Simulation summary

crystal	system	functional	mean internuclear distance r of the bonds taking part in the stretch [Å]	Cartesian interatomic force constant along the bond [eV/Å²]	hydrogen-bonding distance H···Cl/O [Å]
α-cristobalite SiO₂(101) surface with 4.9 single silanol groups per nm²	band of the O-H stretch of weakly hydrogen-bonded OH bonded to Si (2 modes per cell) at the reacting site before the step O-HfCl3* + HCOOH → O-HfCl2(O2CH)* + HCl (earlier: HfCl4 binds at O-H and loses Cl as HCl), 1.6 nm² cell	r2SCAN+rVV10	0.963	49.1	2.54